GeO₂ in the amorphous state, one He atom, at one cell's bottleneck, in a ring of 7 Ge and 7 O atoms, centred 1.95 Å from the nearest atom of the undisturbed glass, closest contact He to O 2.32 Å, at the transition state by r2SCAN+rVV10 (remark: a learned potential made the glass) → highest harmonic frequency of the guest (host atoms fixed) 460 cm^-1, 2nd highest guest harmonic frequency in the frozen-host approximation 390 cm^-1
TiSi₂O₆ in the amorphous state, one NH3 molecule, at one cell's bottleneck, in a ring of 1 Ti, 7 Si and 8 O atoms, centred 1.71 Å from the nearest atom of the undisturbed glass, closest contact H to O 1.98 Å, at the transition state by r2SCAN+rVV10 (remark: a learned potential made the glass; a lower path may be missing) → highest harmonic frequency of the guest (host atoms fixed) 3680 cm^-1, 2nd highest guest harmonic frequency in the frozen-host approximation 3620 cm^-1, 3rd highest harmonic normal-mode frequency of the gas species with the glass network fixed 3480 cm^-1, harmonic wavenumber ν̃ of the 4th highest guest mode in a rigid glass matrix 1640 cm^-1, harmonic wavenumber ν̃ of the 5th highest guest mode in a rigid glass matrix 1630 cm^-1, harmonic wavenumber ν̃ of the 6th highest guest mode in a rigid glass matrix 1120 cm^-1
borosilicate glass with four B to 15 Si (modelled as Si30B8O72), one He atom, at one cell's bottleneck, in a ring of 8 Si, 2 B and 10 O atoms, centred 2.48 Å from the nearest atom of the undisturbed glass, closest contact He to O 2.55 Å, at the transition state by r2SCAN+rVV10 (remark: the glass is a bond-switching model) → highest harmonic frequency of the guest (host atoms fixed) 340 cm^-1, 2nd highest guest harmonic frequency in the frozen-host approximation 160 cm^-1
Ta₃N₅ in the amorphous state, one N2 molecule, most favorable site in one cell, center to nearest glass atom 2.73 Å before insertion, shortest contact after insertion 2.56 Å for N–Ta, no thermal motion by r2SCAN+rVV10 (remark: a learned potential made the glass; for the intact gas, which may also react with the glass) → highest harmonic frequency of the guest (host atoms fixed) 2440 cm^-1, 2nd highest guest harmonic frequency in the frozen-host approximation 280 cm^-1, 3rd highest harmonic normal-mode frequency of the gas species with the glass network fixed 230 cm^-1, harmonic wavenumber ν̃ of the 4th highest guest mode in a rigid glass matrix 200 cm^-1, harmonic wavenumber ν̃ of the 5th highest guest mode in a rigid glass matrix 180 cm^-1, harmonic wavenumber ν̃ of the 6th highest guest mode in a rigid glass matrix 100 cm^-1
hydrogenated amorphous silicon (a-Si:H) containing 10% hydrogen (H₁₂Si₁₀₈ supercell), one Ar atom, at one cell's bottleneck, in a ring of 11 Si atoms, centred 2.18 Å from the nearest atom of the undisturbed glass, closest contact Ar to Si 2.61 Å, at the transition state by r2SCAN+rVV10 (remark: a learned potential made the glass) → highest harmonic frequency of the guest (host atoms fixed) 310 cm^-1, 2nd highest guest harmonic frequency in the frozen-host approximation 260 cm^-1